r²SCAN+rVV10 predicts that SiMe4 adsorbed on bare bixbyite In2O3(111) (adsorbed as the whole molecule, 0.56 per square nanometre) has a shortest nonbonded distance from C of the adsorbed species to In of the substrate surface of 3.11 Å and a maximum adsorption-induced Si–C bond length change of 0.011 Å.